Within r2SCAN ΔSCF, the P–P complex (P_In–P_In) in InP (indium phosphide) (charge 0, atom: P with 3 In at 2.52 to 2.53 Å, 2.2 Å from the defect) (remark: such values missed their lab check, which had only other elements; one k-point can split like atoms by about 0.3 eV) is found to have a binding-energy shift of the P 2p photoemission peak from its position in the defect-free material of -0.58 eV, an initial-state contribution to the P 2p core-level shift relative to the perfect crystal of -0.56 eV and a ΔE_B(P 2p) due to final-state effects (vs. the pristine host) of -0.02 eV.

Within PBEsol ΔSCF on r2SCAN geometries, a P vacancy defect (Vac_P) in GaP (gallium phosphide) (charge +3, atom: P with 4 Ga at 2.29 to 2.41 Å, 3.9 Å from the defect) (remark: such values missed their lab check, which had only other elements; one k-point can split like atoms by about 0.3 eV) is found to have a binding-energy shift of the P 2p photoemission peak from its position in the defect-free material of 0.90 eV.